Simulation summary

We ran rev-vdW-DF2 on Sc(CH3C(O)CHC(CH2)O) adsorbed on Sc/Si-terminated ScSi(010) (axes c < a < b) and found that its shortest Sc–Si bond length between adsorbate and surface is 2.67 Å, its minimum Sc-Sc bond length between adsorbate and surface is 3.04 Å, its shortest C–Sc bond length between adsorbate and surface is 2.35 Å, its shortest O–Sc bond length between adsorbate and surface is 2.12 Å, its r$_{max}$(C–C), adsorbate-internal bonds is 1.52 Å and its longest Sc-O bond length in the adsorbate is 2.01 Å.